{"compound": "reduced-density amorphous InGaZnO4 (ρ = 5.53 g cm⁻³)", "system": "Zn atom (bonded to 5 O at 1.99 to 2.37 Å), defect-free, quenched sample 8", "method": "r2SCAN meta-GGA", "remark": "such values missed their lab check; a learned potential made the glass; the sign means little, as η is near 1", "⁶⁷Zn quadrupole coupling C_Q (eQV_zz/h) [MHz]": -14.7, "quadrupolar asymmetry parameter η_Q": 0.99}